With HSE06-D3(BJ)//r2SCAN+rVV10, we obtain for the reaction Sn-O-H* + Hf(NMe2)4 → Sn-O-Hf(NMe2)3* + HNMe2 (next cycle's ligand exchange; following O-H* + SnCl4 → O-SnCl3* + HCl and then O-SnCl3* + H2O → O-SnCl2(OH)* + HCl and then O-SnCl2(OH)* + H2O → O-SnCl(OH)2* + HCl and then O-SnCl(OH)2* + H2O → O-Sn(OH)3* + HCl; the grafted Sn is bonded to one O and one OH of the surface) on OH-terminated α-cristobalite SiO$_{2}$(101), 4.9 single SiOH/nm² (lateral cell area of 1.63 nm²) (remark: r2SCAN+rVV10 missed its lab check on barriers; a lower path may exist; other bonds change too) an activation barrier (from the adsorbed state) of 0.32 eV, a transition-state energy (relative to the separated reactants) of -2.08 eV, a reverse barrier (from the adsorbed products) of 0.95 eV and an overall barrier (largest rise from any state to a later one, desorption included) of 1.51 eV.
Calculations on wurtzite AlN with Sc on 16.7% of the cation sites ((0001) film at -1% biaxial strain, one quasi-random Al40Sc8N48 cell, single domain) with LDA (remark: not checked against measurements) yield a piezoelectric constant d33,f of a clamped film (along its normal) of 6.30 pm/V.
With r2SCAN ΔSCF on r2SCAN+rVV10 geometries, we obtain for a surface Ti atom (bonded to 8 Si, and to Cl of the adsorbate; 0.1 Å above the adsorbate-free surface's top heavy atom) beside reacted MoO2Cl2 (split into ClMoO2 (on Si and Ti) and Cl (on Ti)) on pristine C54 TiSi$_{2}$(001) (adsorbate coverage of 0.64 per nm²) (remark: its lab check passed, but had no case like this; the thin slab distorts; the surface is metastable, as it has a lower form; other products may be lower) a core-level Ti 2p3/2 binding-energy shift (relative to the substrate's own line) of 0.95 eV, an initial-state part of the Ti 2p3/2 shift (relative to the substrate's own line) of 1.20 eV and a final-state (screening) part of the Ti 2p3/2 shift (relative to the substrate's own line) of -0.25 eV.
With r2SCAN on r2SCAN+rVV10 geometries, we obtain for the reaction Si-Si + HCl → Si-Cl + H-Si of one molecule with one Si-Si bond in a-SiC:H (42 at.% H, Si$_{40}$C$_{44}$H$_{60}$) (at a representative 2.4 Å Si–Si bond, attacked Si coordinated by 1 H, 1 C and 2 Si, leaving Si by 3 C and 1 Si at 89°, 111° and 119° to the bond) (remark: the same calculation in r2SCAN+rVV10 missed its lab check on reaction energies; the glass is a bond-switching model) a reaction energy (from the free gas and the empty glass, negative if favourable) of 0.85 eV.
Calculations on a random distribution of Ru on the Al sublattice of AlRu in Pm$\bar{3}$m, No. 221 (Al-site fraction 24%, overall site fraction 11.8/100, no phonons, direction-averaged) with LDA + Kubo-Greenwood on PBEsol geometries (remark: not checked against measurements; run without spin, though such a defect may be magnetic) yield a residual resistivity of 128 μΩ cm and a residual resistivity per defect concentration of 11 μΩ cm per % of sites.
Calculations on the dissociation of gaseous P(NCO)$_{3}$ into P(NCO)$_{2}$ and NCO with PBE0-D3(BJ)//ωB97X-D3(BJ) (remark: not checked against measurements) yield a bond dissociation energy at 0 K of 3.57 eV.
Calculations on Mo replacing Zn (Mo$_{Zn}$) in OZn (q = +4, defect density 1×10²⁰ cm⁻³, without phonon-carrier scattering, orientational average) with PBEsol (partly with r2SCAN force constants) + T-matrix and Boltzmann transport (remark: the same calculation in r2SCAN missed its lab check on dopants that give free carriers; the defect's scattering is probably a little low; the change in the bonds probably reaches beyond the atoms calculated; rough, as a distortion around the defect is nearly unstable) yield a lattice thermal conductivity at 200 K of 22.4 W/(m K), a lattice thermal conductivity at 400 K of 13.7 W/(m K) and a lattice thermal conductivity at 600 K of 9.94 W/(m K).
Calculations on cyclopentadiene adsorbed on Mo(321) with optB88-vdW//rev-vdW-DF2 (remark: the same calculation in rev-vdW-DF2 missed its lab check on binding energies) yield a harmonic free energy of adsorption at 10 Pa (200 °C) of -1.18 eV, a harmonic free energy of adsorption at 10 Pa (300 °C) of -0.90 eV and a harmonic free energy of adsorption at 10 Pa (400 °C) of -0.63 eV.